Computed values

BiMgCaH (P4/nmm)
functional: HSE06 hybrid DFT
mean atomic volume: 22.0 Å^3/atom

GaInCu₂Se₃S (P1)
functional: DFT-LDA
ΔH_f: -0.50 eV per atom

CaCu2SiS4 (I-42m)
functional: MACE-MPA-0 (machine-learned potential)
c11: 103.7 GPa
c12: 63.84 GPa
c13: 52.48 GPa
c33: 54.19 GPa
c44: 26.67 GPa

OsSrRb₂O₆ (Fm-3m)
functional: DFT (PBEsol)
isotropic shear modulus μ (Hill approximation): 40.36 GPa
VRH Young's modulus: 103.4 GPa
c11: 169.1 GPa
c12: 33.82 GPa
c44: 28.18 GPa
polycrystalline Poisson's ratio ν (Hill average): 0.281